First-principles data

BaMnS₂ (No. 62) by Meep, on r2SCAN with the gap of HSE06 -> wire-grid PER at 193 nm 36.1 dB, transmission of the wire grid at 193 nm 27 %
Hg2SeS (P-4m2) by Meep, on r2SCAN -> wire-grid PER at 193 nm 26.8 dB, transmission of the wire grid at 193 nm 29 %
In₄GeSb₂Te (No. 121), gap: own, wavelength: 193, period: 100, width: 30, height: 150 by Meep, on r2SCAN+rVV10 -> wire-grid PER at 193 nm 10.0 dB, transmission of the wire grid at 193 nm 27 %
CdGaO(BO₃) (No. 37) by Meep, on r2SCAN with the gap of HSE06 -> wire-grid PER at 193 nm 6.5 dB, transmission of the wire grid at 193 nm 65 %
SrZn4Ge2 (Cmmm) by Meep, on r2SCAN -> wire-grid PER at 193 nm 5.5 dB, transmission of the wire grid at 193 nm 27 %
TbCo9Si2 (I41/amd) by Meep, on r2SCAN -> wire-grid PER at 193 nm 19.0 dB, transmission of the wire grid at 193 nm 27 %
Pr₄GeSbTe₂ (No. 10) by Meep, on r2SCAN+rVV10 -> wire-grid PER at 193 nm 18.6 dB, transmission of the wire grid at 193 nm 30 %
Gd2SiI2 (P-3m1) by Meep, on r2SCAN with the gap of HSE06 -> wire-grid PER at 193 nm 27.5 dB, transmission of the wire grid at 193 nm 28 %
Rb₃GdBr₆ (No. 5) by Meep, on r2SCAN with the gap of HSE06 -> wire-grid PER at 193 nm 0.1 dB, transmission of the wire grid at 193 nm 95 %
Sc₄GeTe₃ (No. 65) by Meep, on r2SCAN+rVV10 -> wire-grid PER at 193 nm 24.8 dB, transmission of the wire grid at 193 nm 28 %
MgIn2Ge2 (P4/mbm) by Meep, on r2SCAN+rVV10 -> wire-grid PER at 193 nm 3.8 dB, transmission of the wire grid at 193 nm 28 %
Y₁₀Sn₃Te₃ (No. 189) by Meep, on r2SCAN -> wire-grid PER at 193 nm 19.9 dB, transmission of the wire grid at 193 nm 30 %
TaV₃O₆ (No. 146) by Meep, on r2SCAN+U with the gap of HSE06 -> wire-grid PER at 193 nm 28.0 dB, transmission of the wire grid at 193 nm 27 %
MnZn₂Ga (No. 123) by Meep, on r2SCAN -> wire-grid PER at 193 nm 13.4 dB, transmission of the wire grid at 193 nm 33 %
BaSnSb₂ (No. 62) by Meep, on r2SCAN+rVV10 -> wire-grid PER at 193 nm 8.8 dB, transmission of the wire grid at 193 nm 26 %
BaGa₃Sn (No. 107) by Meep, on r2SCAN+rVV10 -> wire-grid PER at 193 nm 7.7 dB, transmission of the wire grid at 193 nm 27 %
DyAuIn (No. 189) by Meep, on r2SCAN -> wire-grid PER at 193 nm 14.3 dB, transmission of the wire grid at 193 nm 26 %
Y₃VO₆ (No. 36) by Meep, on r2SCAN with the gap of HSE06 -> wire-grid PER at 193 nm 4.4 dB, transmission of the wire grid at 193 nm 73 %
LiCaMgSiN₃ (No. 12) by Meep, on r2SCAN with the gap of HSE06 -> wire-grid PER at 193 nm 31.1 dB, transmission of the wire grid at 193 nm 19 %
MnPt7 (Fm-3m) by Meep, on r2SCAN -> wire-grid PER at 193 nm 14.9 dB, transmission of the wire grid at 193 nm 25 %
Cd₂SnO₄ (No. 55) by Meep, on r2SCAN with the gap of HSE06 -> wire-grid PER at 193 nm 14.4 dB, transmission of the wire grid at 193 nm 46 %
Ca₂GaN (No. 63) by Meep, on r2SCAN -> wire-grid PER at 193 nm 8.1 dB, transmission of the wire grid at 193 nm 21 %
Ba3Al2Ge3 (Cmcm) by Meep, on r2SCAN+rVV10 -> wire-grid PER at 193 nm 8.8 dB, transmission of the wire grid at 193 nm 25 %
Li₄CaZn₂ (No. 166) by Meep, on r2SCAN -> wire-grid PER at 193 nm -2.6 dB, transmission of the wire grid at 193 nm 13 %
La₄GeSbTe₂ (No. 10) by Meep, on r2SCAN+rVV10 -> wire-grid PER at 193 nm 19.8 dB, transmission of the wire grid at 193 nm 30 %
K₂Ba₂Pt (No. 166) by Meep, on r2SCAN -> wire-grid PER at 193 nm -0.2 dB, transmission of the wire grid at 193 nm 25 %
Heusler Co₂FeGa, gap: HSE06, wavelength: 193, period: 100, width: 30, height: 150 by Meep, on r2SCAN -> wire-grid PER at 193 nm 21.8 dB, transmission of the wire grid at 193 nm 27 %
Sr7Sn3O2 (Cmmm) by Meep, on r2SCAN -> wire-grid PER at 193 nm 8.6 dB, transmission of the wire grid at 193 nm 21 %
SrIr₂Sn₂ (No. 129) by Meep, on r2SCAN+rVV10 -> wire-grid PER at 193 nm 26.2 dB, transmission of the wire grid at 193 nm 28 %
chalcopyrite ZnSiP₂ by Meep, on r2SCAN with the gap of HSE06 -> wire-grid PER at 193 nm 24.8 dB, transmission of the wire grid at 193 nm 35 %
AgMnInTe₃ (No. 8) by Meep, on r2SCAN with the gap of HSE06 -> wire-grid PER at 193 nm 23.3 dB, transmission of the wire grid at 193 nm 29 %
Ca3In4O9 (Cmm2), gap: HSE06, wavelength: 193, period: 100, width: 30, height: 150 by Meep, on r2SCAN with the gap of HSE06 -> wire-grid PER at 193 nm 12.1 dB, transmission of the wire grid at 193 nm 49 %